Computed values

crystal & system & theory & remark & molecular adsorption energy, E(surface + molecule) − E(surface) − E(molecule) [eV] \\
\hline
amorphous SiO2 surface bearing 4.1 OH groups per nm² & tetrakis(tert-butoxo)hafnium adsorbed on a full inhibitor layer of trimethoxy(propyl)silane (bound by Si(nPr)(OMe)3 + H* → SiC5H13O2* + CH4O; 2.8 per nm²), less one molecule per cell,, in-plane cell area 1.45 nm² & r²SCAN+rVV10 & not checked against measurements; crowded by its periodic images; one patch of a glass that a learned potential made; the slab has a lower form & -1.01 \\
amorphous Si3N4 with surface densities of 4.3 NH2 and 4.3 NH per nm² & RuO4 adsorbed on a full inhibitor layer of trichloro(propyl)silane (bound by Si(nPr)Cl3 + H* → SiC3H7Cl2* + HCl; 2.6 per nm²), in-plane cell area 1.16 nm² & rev-vdW-DF2//r²SCAN+rVV10 & not checked against measurements; one patch of a glass that a learned potential made; the slab has a lower form & -0.36 \\